Task: estimate the DFT (PBEsol) result for orthorhombic Sr4AgCu3 [Pmm2].
Answer: near-Fermi-level density of states (DOS, window half-width ≈ 0.2 eV) 0.552 states/eV per atom

Q: What does HSE06+D3 give for monoclinic C8H6Se2 [P21/c] (at 1 GPa) (remark: doubtful: two programs disagree under rVV10)?
A: The electron effective mass is 1.99 m_0.